At the r2SCAN+D3(BJ)-ATM level, NbGa (001) [I4$_{1}$/amd] (14.8 Å thick film) shows a workfunction of 4.0 eV. According to PBEsol, neutral $\mathrm{H_{i}}$ in MoSn$_{2}$ [I4/mcm] (calculated in a cell of 24 atoms) has a DOS near E$_{F}$ (about ±0.4 eV) of 0.458 states/eV per atom. At the r2SCAN level, ordered LaP$_{0.25}$Sb$_{0.75}$ [Cmmm] shows a cell volume per atom of 33 Å³ per atom. At the HSE06 level, ScPtIn2 [I4/mmm] shows a calculated VBM–CBM gap of 0.0 eV. According to PET-OMat-S (machine-learned potential), CdZn$_{2}$SeTe$_{2}$ (100) [I$\bar{4}$m2] (6.4 Å thick film) has a surface formation energy of 0.2 J/m2. At the HSE03 level, the (110) surface of CoNi2Sn4 [C2/m] (11.3 Å film) shows a DOS near E$_{F}$ (about ±0.2 eV) of 0.436 states/eV per atom. According to optPBE-vdW, Ir$_{4}$Co$_{5}$ (110) [I4/mmm] (11.0 Å thick film) has a workfunction of 5.2 eV. According to PBEsol, $\mathrm{Ga_{Ge}}$ in Ti$_{3}$Ge [I4/mmm] (substituted fraction x = 1/9) has a DOS near E$_{F}$ (about ±0.4 eV) of 1.114 states/eV per atom. According to r2SCAN+rVV10, Se substituting for Te in a sheet of ZrTeHI (1 in 9) (remark: doubtful) has an electron affinity of 2.8 eV. At the r2SCAN+D3(BJ) level, Hf$_{2}$Nb$_{2}$VC$_{5}$ [R$\bar{3}$m] shows a DOS near E$_{F}$ (about ±0.4 eV) of 0.303 states/eV per atom. According to MS-PBEl, Ta$_{6}$CrRu (100) [I4/mmm] (11.2 Å thick film) has a DOS near E$_{F}$ (about ±0.2 eV) of 0.944 states/eV per atom. At the BEEF-vdW level, NiWO$_{4}$ (010) [P2$_{1}$/c] (4.7 Å thick film) shows a magnetic moment of 0.3 μB/atom. At the PBEsol+D3(BJ) level, the (100) surface of AlSiP3 [Pnma] (11.7 Å film) (remark: doubtful: the cells may differ in a second way, such as a distortion that only some of them made, so their differences needn't come from the stated change) shows a VBM depth below vacuum of 5.1 eV. According to r2SCAN+D3(BJ), AsSeCl [P3m1] has a directionally averaged hole effective mass (harmonic mean) of 0.843 m_e. According to HSE06, $\mathrm{Bi_{Sb}}$ in ordered ZnSnP$_{1.5}$Sb$_{0.5}$ [C2] (substituted fraction x = 1/4) has a calculated largest gap near E$_{F}$ of 0.973 eV and a calculated electronic gap between occupied and empty levels of 0.973 eV. According to PBEsol+SOC, RhCo (101) [P4/mmm] (10.5 Å thick film) (remark: doubtful: it includes the strain energy of another functional's geometry) has a surface formation energy of 2.3 J/m2. At the r2SCAN level, ScNbRuRh [F$\bar{4}$3m] shows a cell volume per atom of 16 Å³ per atom. According to MACE-MPA-0 (machine-learned potential), CoAl$_{5}$ [P$\bar{3}$m1] has a K$_{0}$ of 91 GPa. According to MACE-MPA-0 (machine-learned potential), SnSbO$_{2}$Cl [Cmcm] has a K$_{0}$ of 52 GPa. According to LDA, Sr$_{2}$CaPdAl$_{3}$Ge$_{2}$ [Amm2] has a formation enthalpy of -0.6 eV atom⁻¹. At the PBEsol level, LiSc$_{2}$RuO$_{6}$ [P2$_{1}$/c] (remark: not the ground state) shows a calculated electronic gap between occupied and empty levels of 0.000 eV. At the r2SCAN+rVV10 level, TaMo$_{3}$S$_{7}$Se [P3m1] shows a DOS near E$_{F}$ (about ±0.4 eV) of 0.188 states/eV per atom. According to r2SCAN, WRh (100) [Pmma] (13.2 Å thick film) has a surface formation energy of 2.6 J/m2. According to HSEsol, an ultrathin sheet of SnPt$_{2}$Se$_{6}$ [P$\bar{3}$1m] (2-layer-thick film) (remark: doubtful) has a directionally averaged hole effective mass (harmonic mean) of 0.997 m_e. According to PBEsol, MnGaSi [I4/mmm] (remark: without LO-TO splitting) has a highest optical phonon frequency at Γ of 462 cm-1. At the MACE-MPA-0 (machine-learned potential) level, Y$_{2}$Lu$_{2}$S$_{3}$O$_{4}$ [Amm2] shows a formation enthalpy of -3.0 eV atom⁻¹. According to HISS, GdNi$_{4}$In [F$\bar{4}$3m] has a calculated VBM–CBM gap of 0.0 eV. According to LDA, $\mathrm{Ge_{P}}$ in chalcopyrite MgSiP$_{2}$ [I$\bar{4}$2d] (substituted fraction x = 1/20) (remark: doubtful: it includes the strain energy of another functional's geometry) has a substitution energy E$_{sub}$ of 1.9 eV. According to HSE06, Sc$_{2}$MnGe$_{2}$ (100) [P4/mbm] (9.8 Å thick film) (remark: not the ground state) has a calculated VBM–CBM gap of 0.0 eV. At the r2SCAN level, the (100) surface of CaCo2P2 [P4/nmm] (3.8 Å film) shows a magnetic moment of 0.3 μB/atom. At the DD-RSH-CAM+SOC level, $\mathrm{Sb_{P}}$ (site 2 of 3) in ordered AlP$_{0.6}$As$_{0.4}$ [Cm] (substituted fraction x = 1/15) shows a calculated largest gap near E$_{F}$ of 2.098 eV and a calculated electronic gap between occupied and empty levels of 2.098 eV. At the PBEsol level, $\mathrm{C_{B}}$ in Sc$_{2}$VIr$_{5}$B$_{2}$ [P4/mbm] (substituted fraction x = 1/8) (remark: doubtful) shows a total magnetic moment per cell of 1.888 μ_B.